{"compound": "zinc-blende GaAs", "space_group": "F-43m, #216", "system": "defect pair of an arsenic antisite on the gallium site and a beryllium dopant on a gallium site, charge 0, spin 1/2, about Cs symmetry, nucleus: As with 1 Be at 2.29 Å, 2 Ga at 2.47 Å and 1 As at 2.54 Å, 4.31 Å from the atom with the most spin", "method": "PBEsol on HSE06 geometries", "⁷⁵As nuclear quadrupole coupling constant [MHz]": 137, "N↑ − N↓ in the atom's Voronoi cell [electrons]": 0.148}